formula & space group & case & theory & remark & result \\
\hline
glassy Ga$_{2}$O$_{3}$ & - & Ga atom (bonded to 5 O at 1.88 to 2.01 Å) (the 2nd highest in coupling of 3 such), quenched sample no. 3, free of defects & HSE06 on r2SCAN geometries & such values missed their lab check; a learned potential made the glass & quadrupole interaction constant C_Q of the ⁷¹Ga nucleus 16.4 MHz \\
4H-SiC & P6$_{3}$mc & substitutional Zr impurity at the Si site (Zr$_{\mathrm{Si}}$), 4H polytype, charge 0, on the Si site with 4 C at 1.88 to 1.89 Å, atom: C with 4 Si at 1.91 to 1.93 Å and 1 Zr at 3.01 Å, 3.0 Å from the defect & HSE06 ΔSCF on r2SCAN geometries & such values missed their lab check & C 1s core-level shift relative to the same site in the perfect crystal 0.24 eV; C 1s core-level shift with respect to the site-averaged pristine bulk value 0.27 eV \\
adsorbate-free bixbyite In$_{2}$O$_{3}$(111) & - & etch step CF4(g) → CF3 (on 1 O) + F (on 2 In) (CF4 breaking its C-F bond), 1.78 nm² supercell & RPBE//r2SCAN+rVV10 & not checked against measurements & ΔE$_{ads}$ prior to reaction (< 0 when bound) 0.16 eV; product energy relative to the separated reactants -1.33 eV \\
reaction Ru(C6H6)(tmm)* + O* → Ru(tmm)* + cyclo[CH(O)CHCHCHCHCH]* on Ru(0001) & - & tmm: trimethylenemethane & harmonic transition-state theory on rev-vdW-DF2 & this method missed its lab check on barriers; only an estimate, as no saddle converged & log10(k$_{f}$/s⁻¹) at 200 °C, per site at unit coverages -3.0; log10(k$_{f}$/s⁻¹) at 300 °C, per site at unit coverages -0.4; log10(k$_{f}$/s⁻¹) at 400 °C, per site at unit coverages 1.5; log10 of the reverse rate constant in s⁻¹ at 300 °C, per site at unit coverages -12.6 \\
the reaction NH3* + Cl* → NH2* + HCl* on Co/Si-terminated CoSi(100) & - & - & optB88-vdW//rev-vdW-DF2 & the same calculation in rev-vdW-DF2 missed its lab check & activation energy relative to the separately adsorbed reactants 1.15 eV \\
gas-phase bond fission of TeOCl$_{2}$ yielding TeCl$_{2}$ + O & - & - & B2GP-PLYP-D3(BJ)//ωB97X-D3(BJ) & not checked against measurements & BDE at 0 K 3.70 eV \\
3-layer stack of GaS in AbbA CaaC AbbA stacking & - & stacking notation starts at the bottom, capitals mark anions & r2SCAN+rVV10 & - & interplanar spacing across the van der Waals gap between layers 1 and 2 from the bottom 3.189 angstrom; interplanar spacing across the van der Waals gap between layers 2 and 3 from the bottom 3.189 angstrom \\
Cu$_{2}$O(100) surface bearing 5.6 bridging OH groups per nm², representing the native oxide of copper & - & reaction SiMe3(NMe2) → SiMe3* + NMe2* (with further changes of bonds; SiMe3(NMe2) = (dimethylamino)trimethylsilane), 1.43 nm² surface unit cell & r2SCAN+rVV10 & other bonds change too & length of the Si-O bond created by the reaction, measured in the product 1.64 angstrom; length of the N-Cu bond created by the reaction, measured in the product 1.91 angstrom \\
(0001) surface of β-Si$_{3}$N$_{4}$ with NH$_{2}$ and NH coverages of 6.0 and 6.0 nm⁻² & - & Si atom (in Cl3Si; bonded to 3 Cl, and to N of the surface) of the adsorbed product of the step N-H* + SiCl4 → N-SiCl3* + HCl, areal coverage of 0.67 per square nanometer & r2SCAN ΔSCF on r2SCAN+rVV10 geometries & not checked against measurements; the product may have lower forms & Si 2p3/2 binding energy shift relative to Si bonded to 4 Cl in gas-phase SiCl$_{4}$ -2.82 eV; Si 2p3/2 initial-state shift vs. Si bound to 4 Cl in SiCl$_{4}$(g) -1.78 eV; final-state contribution to the Si 2p3/2 core-level shift relative to Si bonded to 4 Cl in gas-phase SiCl$_{4}$ -1.04 eV \\
W(CO)$_{4}$* on W(110) & - & - & rev-vdW-DF2 & - & total net Bader charge summed over the adsorbate atoms -2.80 e; work-function difference between the surface with and without the adsorbate, one adsorbate per 1.14 nm² 0.14 eV; harmonic ν$_{max}$ of the adsorbate 2002 cm⁻¹ \\
loss of one I atom from adsorbed CH$_{3}$I to the surface, forming CH$_{3}$* and I*, on Si-terminated MoSi$_{2}$(112) in the tetragonal phase & - & - & optB88-vdW//rev-vdW-DF2 & not checked against measurements & reaction energy with each species adsorbed separately -2.12 eV \\
reaction NiCl2* + SiI3* → NiCl* + SiClI3* on Ni-terminated δ-Ni2Si(100) (axes b < a < c) & - & - & rev-vdW-DF2 & this method puts whole depositions too far uphill & reaction energy with each species adsorbed separately 1.29 eV \\
bare TiN(100) & - & reaction C6H18NSi2* + H2 → SiMe3(NHSiMe3) + H* at a full inhibitor layer of hexamethyldisilazane (bound by SiMe3(NHSiMe3) → Si2C6H18N* + ½ H2; 1.7 per nm²), 1.78 nm² cell, gas at 10 Pa & transition-state theory on rev-vdW-DF2//r2SCAN+rVV10 & r2SCAN+rVV10 missed its lab check on layers' densities and losses & k$_{B}$ T² d ln k/dT for the reaction from the adsorbed state at 250 °C 0.44 eV; log10 of the rate constant from the adsorbed state in s⁻¹ at 250 °C 5.2; lg(k$_{rev}$/s⁻¹), T = 250 °C 8.7; −k$_{B}$ d ln k$_{des}$/d(1/T) of the gaseous product at 250 °C 1.20 eV; common logarithm of k$_{des}$ in s⁻¹ for the volatile product at 250 °C 9.1; log10 of the probability of reaction per gas-surface collision at 250 °C -6.5 \\
single Rh atom on unsupported 1H-phase MoS$_{2}$ monolayer with one substitutional O at an upper-face S site & - & - & RPBE on r2SCAN+rVV10 geometries & the same calculation in r2SCAN+rVV10 missed its lab check & E$_{b}$ at the lowest-energy site, relative to the free atom (positive = bound) 2.38 eV; energy of the transition state for crossing the sheet, with the free atom as zero 1.70 eV; most favourable site energy, adatom on the perfect sheet taken as zero -0.02 eV; transition-state energy for passing through the sheet, relative to an adatom on the pristine sheet 4.05 eV \\
the aqueous cleavage of the Si-N bond of Si(OPO(OH)2)(OH)2-NHSiH3 (a cluster model of nitride in phosphoric acid) by F⁻ & - & 3 further explicit waters, etchant at 1 mol/L, associative path & ωB97M-V/SMD//B3LYP-D4 & this method missed its lab check; ωB97M-V's Si-N barriers are far below those from measured etch rates & Gibbs free energy barrier at 25 °C (largest rise from the reactants or any preceding minimum) 37.9 kJ/mol; log10 of the Eyring rate constant per bond (s⁻¹) at 25 °C and 1 M etchant 6.2 \\
alpha-Al2O3 & R-3c & Ge on Al's site, charge -2, spin 1/2, about C3 symmetry, nucleus: O with 3 Al at 1.78 to 1.86 Å, 2.73 Å from the atom with the most spin, mean of 3 alike & HSE06 hybrid DFT & this charge is never the stable one & a$_{iso}$(¹⁷O) -34.0 MHz; anisotropic ¹⁷O hyperfine coupling constant b (A∥ = a + 2b) -4.59 MHz; ¹⁷O quadrupolar coupling constant C$_{Q}$ 3.36 MHz; η$_{EFG}$ 0.58; atomic spin population (Voronoi partitioning) 0.042 electrons; s contribution to the site's PAW-sphere spin magnetisation 0.004 electrons \\